amorphous HfO$_{2}$ with 6.7 F atoms/nm², C atom (bonded to 2 C and O) of intact adsorbed hexafluoroacetylacetone (enol), coverage 0.84 per nm² | r2SCAN ΔSCF on r2SCAN+rVV10 geometries (remark: not checked against measurements; one small patch, and a learned potential made the glass; the surface is metastable, as it has a lower form; a bond of the surface opens) | C 1s BE shift from the C site in an isolated Hhfac molecule coordinated to O and 2 C (adjacent non-hydrogen atoms at 1.23, 1.43 and 1.54 Å): -1.71 eV | initial-state part of the C 1s shift (relative to C bonded to O and 2 C in gaseous Hhfac, 1.23, 1.43 and 1.54 Å from its heavy neighbours): -0.21 eV | final-state (screening) part of the C 1s shift (relative to C bonded to O and 2 C in gaseous Hhfac, 1.23, 1.43 and 1.54 Å from its heavy neighbours): -1.50 eV
lone In adatom on stepped Ru(0001) at the B step (triangular microfacet) | RPBE | step attachment energy at the ascending step edge, relative to the terrace (negative if bound to the step): -0.439 eV
one adsorbed In atom on an Mo(100) substrate | transition-state theory on RPBE with PBEsol's prefactor (remark: the same calculation in r2SCAN+rVV10 missed its lab check on barriers; the prefactor is assumed, and may be tenfold off) | exchange rate per path with a surface atom at 25 °C: 1.7e-08 s⁻¹ | exchange rate per path with a surface atom at 100 °C: 0.00021 s⁻¹ | exchange rate per path with a surface atom at 250 °C: 9.3 s⁻¹ | exchange rate per path with a surface atom at 400 °C: 3600 s⁻¹
amorphous SiO2 with 4.1 OH per nm², band of the bend of OH bonded to Si (the highest in wavenumber of 3 such; one mode per cell) at the reacting site after the step O-H* + O-MoOCl3* → (O)2MoOCl2* + HCl (earlier: MoOCl4 binds at O-H and loses Cl as HCl), 1.5 nm² cell | r2SCAN+rVV10 (remark: such values missed their lab check in r2SCAN+rVV10; one small patch, and a learned potential made the glass; the product may have lower forms) | harmonic normal-mode frequency: 1094 1/cm
beta-Ga2O3 (C2/m), Be on Ga's site, tetrahedral Ga site, charge +1, no free-carrier scattering, 1e20 defects/cm³ | PBEsol (partly with r2SCAN force constants) + T-matrix and Boltzmann transport (remark: the same calculation in r2SCAN missed its lab check on dopants that give free carriers; the defect's scattering is probably a little low) | average inverse relaxation time for phonon-defect scattering at 1.5 THz (force-constant change ΔK only): 9.5 ns⁻¹ | average inverse relaxation time for phonon-defect scattering at 2 THz (force-constant change ΔK only): 55 ns⁻¹ | average inverse relaxation time for phonon-defect scattering at 3 THz (force-constant change ΔK only): 69 ns⁻¹ | average inverse relaxation time for phonon-defect scattering at 4 THz (force-constant change ΔK only): 79 ns⁻¹ | average inverse relaxation time for phonon-defect scattering at 6 THz (force-constant change ΔK only): 120 ns⁻¹
bare α-Al2O3(0001), reaction SiH2(NHtBu)2 → SiH2(NHtBu)* + NHtBu* (dissociative adsorption), 1.37 nm² cell | transition-state theory on r2SCAN+rVV10 (remark: this method missed its lab check on barriers) | log10(k$_{f}$/s⁻¹) at 100 °C starting from the adsorbed pre-reaction complex: 4.0 | log10(k$_{f}$/s⁻¹) at 200 °C starting from the adsorbed pre-reaction complex: 6.0 | log10(k$_{f}$/s⁻¹) at 300 °C starting from the adsorbed pre-reaction complex: 7.3 | log10(k$_{f}$/s⁻¹) at 400 °C starting from the adsorbed pre-reaction complex: 8.2
GaN, Fe$_{Ga}$-Sn$_{Ga}$, charge +1, spin 5/2, about Cs symmetry, nucleus: Ga with 4 N at 1.94 to 1.95 Å, 3.17 Å from the atom with the most spin, mean of 2 alike | PBEsol on HSE06 geometries (remark: the isotropic part lacks core polarization) | gallium-69 contact hyperfine constant: 8.94 MHz | Ga-69 dipolar hyperfine constant A$_{dip}$ (A∥ = A$_{iso}$ + 2A_dip): 1.24 MHz
bare InP(110), Mo atom (bonded to 2 O and 2 Cl, and to P of the surface) of intact adsorbed MoO2Cl2, coverage 0.68 per nm² | r2SCAN on r2SCAN+rVV10 geometries (remark: less sure, as electrons probably drifted into a level that the hole pulls down) | final-state Bader charge of Mo, including the core-hole charge: 1.89 e | core-hole-induced increase in the adsorbate's Bader electron count (overestimates CT): 0.83
the gas-phase dissociation Mg(OH)(hfac) → Mg(hfac) + OH, hfac: hexafluoroacetylacetonato | r2SCAN-D4//ωB97X-D3(BJ) (remark: not checked against measurements) | bond strength (BDE, 0 K): 4.64 eV
acetic acid adsorbed on hydroxylated monoclinic ZrO2(001), with 7.5 bridging OH per nm², coverage 0.93 per nm², intact | RPBE-D3//r2SCAN+rVV10 (remark: not checked against measurements; at best metastable, as a reacted form is lower in r2SCAN+rVV10) | adsorption energy, defined as E(adsorbate/surface) − E(surface) − E(free adsorbate): -1.01 eV
the reaction RhCp(CO)2* → RhCp(CO)* + CO* on Rh(111) precovered with 7.6 CO per nm², 1.57 nm² cell | rev-vdW-DF2 (remark: this method missed its lab check on clean surfaces' barriers) | forward activation barrier from the adsorbed reactant: 0.04 eV | transition-state level on the energy profile, with the gas-phase reactant as zero: -2.77 eV | E$_{TS}$(covered) − E$_{TS}$(clean), both relative to the gas phase: 0.36 eV
NH$_{2}$- and H-passivated Si(100)-2×1 (one of each per dimer, NH$_{2}$ lining one side of the row and H the other), surface N atom (bonded to H and Si, and to Si of the adsorbate; donating an H bond to N; 0.1 Å below the adsorbate-free surface's top heavy atom) beside the adsorbed product of the step N-H* + SiH2Cl2 → N-SiH2Cl* + HCl, coverage 0.85 per nm² | r2SCAN ΔSCF on r2SCAN+rVV10 geometries (remark: its lab check passed, but had no case like this; the product may have lower forms) | E$_{B}$(N 1s) (adsorbate-free surface E$_{vac}$ = 0, calibrated to one experimental line): 402.05 eV
Cl-covered Ge(001)-2×1, reaction GeCl2(g) + Cl* → GeCl3* (insertion in a surface bond) at a surface Ge atom, 2.56 nm² cell | ωB97M-V//r2SCAN+rVV10 (remark: not checked against measurements) | barrier height referenced to the adsorbed state: 0.74 eV | energy of the transition state above the separated reactants: 0.39 eV | reverse reaction barrier: 1.20 eV | overall activation energy, largest rise from any state to a later one: 0.74 eV
GaSb (F-43m), under a constant hydrostatic tension of 2 GPa, in tension along [100], other stresses relaxed, stress and strain counted from the hydrostatic state | r2SCAN | deformation enthalpy at 15% elongation: 123.6 meV atom⁻¹ | deformation enthalpy at 17.5% elongation: 164.6 meV atom⁻¹ | deformation enthalpy at 20% elongation: 209.5 meV atom⁻¹ | deformation enthalpy at 22.5% elongation: 257.4 meV atom⁻¹ | deformation enthalpy at 25% elongation: 307.1 meV atom⁻¹ | deformation enthalpy at 27.5% elongation: 358.3 meV atom⁻¹
Si$_{4}$O$_{5}$N$_{2}$ on (001)-oriented Si, N dangling bond (backed by two Si) with S in place of the N (charge 0; 4.0 Å into the amorphous Si4O5N2 from the interface; nearest its centre are S at 0.0 Å, Si at 2.1 Å and Si at 2.1 Å) in a stack | PBEsol on HSE06 geometries (remark: atoms' shifts narrowly missed their lab check; one small model of the interface) | mean defect-induced chemical shift of the silicon 2p binding energy (initial state, 2 atoms at 2.1 Å from the defect centre): 0.23 eV | initial-state shift in the 1s binding energy of one oxygen atom caused by the defect centered 2.9 Å away: -0.02 eV | initial-state shift in the 1s binding energy of one oxygen atom caused by the defect centered 3.0 Å away: 0.14 eV | initial-state shift in the 1s binding energy of one nitrogen atom caused by the defect centered 3.1 Å away: -0.06 eV | defect-induced initial-state O 1s binding-energy shift for one atom 3.1 Å from the defect center (lower-valued of 2 site types at that distance): -0.15 eV | initial-state O 1s core-electron binding energy shift (ΔCEBE) induced by the defect on one atom lying 3.1 Å from its centre, the higher in value of 2 classes at that radius: 0.16 eV
amorphous 3:2:1 indium-gallium-zinc oxide, nearest metal to an H on metal at an O vacancy holding one H (charge +1) | HSE06 on r2SCAN geometries (remark: such values missed their lab check, which had only other elements; a learned potential made the glass; some sites include a lasting rearrangement of the glass) | 10-site mean of the magnitude of C_Q = eQV_zz/h for In-115 where the atom in question is In: 224 MHz | ¹¹⁵In nuclear quadrupole coupling constant C_Q (absolute value, minimum over 10 indium sites): 83 MHz | upper end of the range of ¹¹⁵In C_Q magnitudes at 10 indium sites: 352 MHz | 1σ spread in the magnitude of C_Q(¹¹⁵In) across 10 In sites: 102 MHz | average absolute quadrupolar coupling constant C_Q of In-115, 4 sites bonded to 4 O and 1 H: 197 MHz | average absolute quadrupolar coupling constant C_Q of In-115, 6 sites bonded to 5 O and 1 H: 242 MHz